{"formula": "AlSb", "sg": "R3̄m", "case": "freestanding sheet, 1 layer thick", "xc": "optB88-vdW", "D(E) averaged from about 0.2 eV below to about 0.2 eV above EF [states/eV per atom]": 0.453}
{"formula": "RbRu₂Ge₂", "sg": "Fddd", "case": "(0 1 0) face, d_slab = 5.3 Å", "xc": "optB88-vdW", "D(E) averaged from about 0.2 eV below to about 0.2 eV above EF [states/eV per atom]": 1.032}
{"formula": "WC-type NbN", "case": "(112̄0) face, d_slab = 10.4 Å", "xc": "r²SCAN", "D(E) averaged from about 0.2 eV below to about 0.2 eV above EF [states/eV per atom]": 0.432}
{"formula": "CuAl2-type Zr₂Ni", "case": "(1 0 1) face, d_slab = 6.1 Å", "xc": "GGA-PBE", "D(E) averaged from about 0.2 eV below to about 0.2 eV above EF [states/eV per atom]": 1.265}
{"formula": "Hf4ZrN5", "sg": "Immm", "case": "(010) surface, 9.1 Å film", "xc": "rev-vdW-DF2", "remark": "doubtful", "D(E) averaged from about 0.2 eV below to about 0.2 eV above EF [states/eV per atom]": 0.452}
{"formula": "V₃Ga", "sg": "Cmmm", "case": "(0 1 0) face, d_slab = 4.2 Å", "xc": "GGA-PBE", "D(E) averaged from about 0.2 eV below to about 0.2 eV above EF [states/eV per atom]": 1.111}
{"formula": "HfTiN₂", "sg": "P4/mmm", "case": "(1 1 0) face, d_slab = 4.4 Å", "xc": "GGA-PBE", "D(E) averaged from about 0.2 eV below to about 0.2 eV above EF [states/eV per atom]": 0.520}
{"formula": "FeNiB", "sg": "Ima2", "xc": "LDA", "D(E) averaged from about 0.2 eV below to about 0.2 eV above EF [states/eV per atom]": 0.783, "spin polarization near the Fermi level [%]": -40.57, "maximum site-projected spin moment [Bohr magnetons]": 2.040}
{"formula": "Ti2NbN3", "sg": "I4/mmm", "case": "(001) surface, 19.2 Å film", "xc": "rVV10", "D(E) averaged from about 0.2 eV below to about 0.2 eV above EF [states/eV per atom]": 0.461}
{"formula": "Nb₂CN", "sg": "Imm2", "case": "(1 0 0) face, d_slab = 9.0 Å", "xc": "optB86b-vdW", "D(E) averaged from about 0.2 eV below to about 0.2 eV above EF [states/eV per atom]": 0.628}
{"formula": "Fe2P-type Pt₂Ge", "case": "(101̄0) face, d_slab = 5.9 Å", "xc": "SCAN", "D(E) averaged from about 0.2 eV below to about 0.2 eV above EF [states/eV per atom]": 0.423}
{"formula": "Ti", "case": "slab cut parallel to the (101̄0) plane, thickness t ≈ 11 Å", "xc": "GGA-PBEsol", "D(E) averaged from about 0.2 eV below to about 0.2 eV above EF [states/eV per atom]": 1.339}